a-InGaO (In:Ga = 3:1), O atom (of a hydroxyl; neighbours Ga at 1.92 Å (which has 5 O), In at 2.14 Å (6 O), In at 2.25 Å (6 O); H at 1.021 Å; 1.02 Å from the defect) at interstitial H (charge +1; as a hydroxyl; nearest metals Ga at 2.4 Å, In at 2.5 Å, Ga at 2.5 Å, In at 2.5 Å and In at 2.6 Å) by r²SCAN ΔSCF (remark: a learned potential made the glass; the structure isn't a minimum in HSE06; without the cell's charged background, about 0.2 eV higher per unit of positive charge) => O 1s core-level binding energy shift relative to the O average in the defect-free film 1.33 eV
amorphous InGaZnO_x (In/Ga/Zn molar ratio 1/3/2), O atom (of a hydroxyl; neighbours Ga at 1.86 Å (which has 4 O), In at 2.13 Å (5 O); H at 0.973 Å; 0.97 Å from the defect) at interstitial H (charge +1; as a hydroxyl; nearest metals Ga at 2.3 Å, Zn at 2.7 Å, In at 2.7 Å, Ga at 2.9 Å and In at 2.9 Å) by HSE06 ΔSCF on r²SCAN geometries (remark: a learned potential made the glass; without the cell's charged background, about 0.2 eV higher per unit of positive charge) => O 1s core-level binding energy shift relative to the O average in the defect-free film 1.97 eV
a-Al<sub>2</sub>O<sub>3</sub>-coated a-SiO<sub>2</sub>, O atom (bonded to 3 Al at 1.73 to 1.88 Å; 3.7 Å from the defect's centre; 5.4 Å into the amorphous Al2O3 from the interface) at an O vacancy (charge 0; 4.4 Å into the amorphous Al2O3 from the interface) in a stack by PBEsol ΔSCF on HSE06 geometries (remark: atoms' shifts narrowly missed their lab check; one small model of the interface; includes a wider rearrangement of the stack; atoms move off their sites) => ΔE<sub>B</sub>(O 1s) referenced to the average line position inside the a-Al<sub>2</sub>O<sub>3</sub> layer without the defect -0.36 eV, O 1s ΔBE (initial-state part, ref. mean BE inside a-Al<sub>2</sub>O<sub>3</sub> without the defect) -0.36 eV, core-hole relaxation contribution to the O 1s chemical shift vs. the defect-free a-Al<sub>2</sub>O<sub>3</sub> interior average 0.00 eV
amorphous InGaZnO4 of low density (4.75 g/cm³), O atom (neighbours Zn at 1.91 Å (which has 3 O), In at 2.10 Å (5 O), In at 2.10 Å (4 O); 2.87 Å from the defect) at an O vacancy (charge 0; the missing O was bonded to 2 In, 1 Ga and 1 Zn; nearest metals Zn at 1.8 Å, Ga at 1.9 Å, In at 2.6 Å, In at 2.6 Å and Ga at 3.3 Å) by LAK ΔSCF on r²SCAN geometries (remark: not checked against measurements; a learned potential made the glass) => O 1s core-level binding energy shift relative to the O average in the defect-free film 0.15 eV
monoclinic ZrO<sub>2</sub>(-111) hydroxylated to 4.5 bridged OH groups/nm², O atom (in C2H7NOZr; bonded to H and Zr) of the adsorbed product of the step (O)2Zr(NMe2)2* + H2O → (O)2Zr(NMe2)(OH)* + HNMe2 (earlier: Zr(NMe2)4 binds at O-H and loses NMe2 as HNMe2, then the grafted group loses NMe2 as HNMe2 to another O-H), coverage 0.75 per nm² by HSE06 ΔSCF on r²SCAN+rVV10 geometries (remark: not checked against measurements; the product may have lower forms) => ΔBE(O 1s) vs. gas-phase H<sub>2</sub>O (reference O bonded to 2 H) -3.85 eV
am-SiO<sub>2</sub> with a surface OH concentration of 4.1 per nm², O atom (in a molecule with no bond to the surface; bonded to C and Si; accepting an H bond from O; one of 2 alike) of intact adsorbed SiPh(OMe)3, coverage 0.69 per nm² by r²SCAN ΔSCF on r²SCAN+rVV10 geometries (remark: not checked against measurements; one small patch, and a learned potential made the glass; the surface is metastable, as it has a lower form) => core-level O 1s binding-energy shift (relative to O bonded to C and Si in gaseous SiPh(OMe)3) 0.48 eV, initial-state part of the O 1s shift (relative to O bonded to C and Si in gaseous SiPh(OMe)3) 1.25 eV, final-state (screening) part of the O 1s shift (relative to O bonded to C and Si in gaseous SiPh(OMe)3) -0.77 eV
monoclinic Ga<sub>2</sub>O<sub>3</sub>, O<sub>i</sub>-O<sub>i</sub>, charge -2, atom: O with 4 Ga at 1.92 to 2.19 Å and 1 O at 2.25 Å, 2.3 Å from the defect by HSE06 ΔSCF on r²SCAN geometries (remark: such values missed their lab check) => O 1s BE shift referenced to the same crystallographic site in the pristine host -1.26 eV, O 1s binding energy minus its site-averaged value in the defect-free lattice -1.16 eV
a-InZnO (In:Zn = 1:5), O atom (neighbours Zn at 1.97 Å (which has 4 O), Zn at 1.98 Å (4 O), Zn at 2.00 Å (3 O), In at 2.14 Å (5 O); 3.66 Å from the defect) at an O vacancy (charge 0; the missing O was bonded to 1 In and 3 Zn; nearest metals Zn at 1.6 Å, Zn at 1.7 Å, In at 2.2 Å, Zn at 2.6 Å and Zn at 3.1 Å) by LAK ΔSCF on r²SCAN geometries (remark: not checked against measurements; a learned potential made the glass) => O 1s core-level binding energy shift relative to the O average in the defect-free film 0.51 eV
a-GaZnO (Ga:Zn = 2:1), O atom (neighbours Ga at 1.81 Å (which has 4 O), Ga at 1.85 Å (4 O), Zn at 1.93 Å (4 O)), defect-free, quenched sample 1 by r²SCAN ΔSCF (remark: not checked against measurements; a learned potential made the glass) => O 1s core-level binding energy shift relative to the O average in the defect-free film 0.25 eV
monoclinic HfO<sub>2</sub>(010) sandwiched between TiN(001) electrodes, O atom (bonded to 3 Hf at 2.01 to 2.25 Å; 2.8 Å from the defect's centre; 3.0 Å into the monoclinic HfO2(010) from the electrode's outer plane) at a Ti vacancy (in the electrode's outer plane) in a stack by LAK ΔSCF on r²SCAN geometries (remark: atoms' shifts narrowly missed their lab check; one small model of the interface; the stack has a lower, rebuilt form; the shift's zero is unsure by a few tenths of an eV) => ΔE<sub>B</sub>(O 1s) with respect to the mean E<sub>B</sub> 3 to 5.5 Å from the metal in monoclinic HfO<sub>2</sub>(010) without the defect -1.09 eV
amorphous In-Ga-Zn oxide (In:Ga:Zn = 2:1:2), O atom (of a hydroxyl; neighbours Ga at 2.00 Å (which has 5 O), In at 2.22 Å (6 O), In at 2.26 Å (5 O); H at 0.983 Å; 0.98 Å from the defect) at interstitial H (charge -1; as a hydroxyl; nearest metals Ga at 2.3 Å, In at 2.4 Å, Zn at 2.7 Å, In at 2.7 Å and Zn at 2.8 Å) by HSE06 ΔSCF on r²SCAN geometries (remark: a learned potential made the glass; it may ionize in a larger cell; metals trap two of the electrons, and in HSE06 such forms are almost never as stable as charge +1; without the cell's charged background, about 0.2 eV higher per unit of positive charge) => O 1s core-level binding energy shift relative to the O average in the defect-free film 1.71 eV
NiAl(110) (clean surface), O atom (bonded to C and Al, and to Al of the surface) of intact adsorbed AlMe2(OiPr), coverage 1.08 per nm² by r²SCAN ΔSCF on r²SCAN+rVV10 geometries (remark: not checked against measurements) => core-level O 1s binding-energy shift (relative to O bonded to C and Al in gaseous AlMe2(OiPr), after adding the adsorbate-free surface's work function) -0.45 eV, initial-state part of the O 1s shift (relative to O bonded to C and Al in gaseous AlMe2(OiPr), after adding the adsorbate-free surface's work function) 1.86 eV, final-state (screening) part of the O 1s shift (relative to O bonded to C and Al in gaseous AlMe2(OiPr), after adding the adsorbate-free surface's work function) -2.31 eV